{"formula": "rhombohedral BaSiF6(11-20)/rock-salt NaH(100) junction", "xc": "r²SCAN+rVV10", "work of separation [J/m²]": 0.38, "shortest distance across [Å]": 2.28, "interface dipole [eV]": 0.42}
{"formula": "Rh3Pd gate on amorphous Al2O3", "xc": "r²SCAN with HSE06 band edges", "remark": "a learned potential made the glass; doubtful", "hole barrier [eV]": 3.561}